B3LYP-D4/C-PCM run on second transition state in the aqueous cleavage of the Ge-H bond of Ge(SiH3)2(OH)-H (a cluster model of SiGe) by HF, 3 further explicit waters, etchant at 1 mol/L, associative path; at this point: Ge-H breaks and 4 H transfers finished: germanium–hydrogen separation along the bond to the leaving group = 1.849 Å, imaginary-mode frequency νi (magnitude) = 901 1/cm